First-principles data

Q: What does PBEsol give for a neutral xenon interstitial in silver arsenate [P-43n, cubic] (32-atom cell, from the pure elements)?
A: The formation enthalpy is 3.47 eV.

Task: estimate the RPBE result for Cd3SSe2 [P-3m1, trigonal] (remark: doubtful).
Answer: DOS near EF (about ±0.2 eV) 0.091 states/eV per atom

Q: What does r2SCAN+D4 give for face-centered cubic magnesium?
A: The DOS near EF (about ±0.2 eV) is 0.443 states/eV per atom and the average electron speed at the Fermi level is 11.16 10⁵ m/s.

Task: estimate the rVV10 result for N substituting for Se in MoSeTe [P-6m2] (1 in 8).
Answer: a-axis length 3.447 Å, cell length c 13.68 Å, mean dopant–neighbour distance over the 3 closest atoms 2.026 Å and ΔV_atom/V_atom -1.470 %

Q: What does PET-MAD-S 1.6 (machine-learned potential) give for the (010) facet of silver copper sulfide [Cmcm, orthorhombic] (10.1 Å film)?
A: The surface energy is 0.44 J/m².

Task: estimate the MACE-MPA-0+D3(BJ) (machine-learned potential) result for GeSiO4 [I41md].
Answer: E_form -2.38 eV per atom

Q: What does vdW-DF-cx give for Ga2B2N2SbAs [Pm] (remark: doubtful: it includes the strain energy of another functional's geometry)?
A: The energy of mixing ΔE_mix (reference states: GaBNAs and GaBNSb, both in space group Pmn21) is 27.15 meV/atom.

Q: What does r2SCAN give for germanium on the arsenic site in ZrCuSiAs [P4/nmm, tetragonal] (1 in 8)?
A: The DOS near EF (about ±0.4 eV) is 0.180 states/eV per atom.

Task: estimate the PET-MAD-S 1.6 (machine-learned potential) result for Br substituting for Se (next to 3 Mo) in WMo2S4Se2 [P3m1] (1 in 8) (remark: doubtful: it includes the strain energy of another functional's geometry).
Answer: energy of substitution 0.85 eV

Q: What does PBEsol give for the (100) facet of WTiO4 [Pmn21, orthorhombic] (7.1 Å film)?
A: The surface energy is 1.61 J/m².

Task: estimate the LDA result for a neutral Al vacancy (site 2 of 4) in CdZnAl4O8 [Cm] (28-atom cell, from the pure elements) (remark: doubtful: it includes the strain energy of another functional's geometry).
Answer: formation enthalpy 11.44 eV

Q: What does LDA give for InGa2AsSb2 [P3m1]?
A: The DOS near EF (about ±0.4 eV) is 0.091 states/eV per atom.

Task: estimate the PBE result for the (11-20) facet of ordered GaAs0.8Sb0.2 [R3m, rhombohedral] (4.1 Å film).
Answer: valence band maximum below the vacuum level 5.13 eV

Q: What does PET-OMat-S (machine-learned potential) give for the (100) surface of W2MoSi6 [Fmmm] (6.8 Å film)?
A: The surface energy is 2.06 J/m².

Q: What does rev-vdW-DF2 give for an atomically thin sheet of SnBiSbTe4 [R3m, rhombohedral] (2 layers)?
A: The cleavage energy Ecl is 0.36 J/m².

Task: estimate the HSE06@PBE result for an atomically thin sheet of ordered GaSe0.5S0.5 [P63mc, hexagonal] (2 layers).
Answer: calculated bandgap energy 2.55 eV